DFT results

According to HSE06 hybrid DFT, Ta3VS10 (space group Amm2) has a calculated band gap of 1.02 eV.
At the DFT (PBEsol) level, Ti$_8$N$_5$ (space group P$\bar{4}$m2) shows a calculated band gap of 0.00 eV.
According to DFT (PBE), Sr2ScNbO6 (space group Pmm2) has a calculated band gap of 1.49 eV.
According to r2SCAN meta-GGA, BiTiO3 (space group R-3c) has a calculated band gap of 0.00 eV.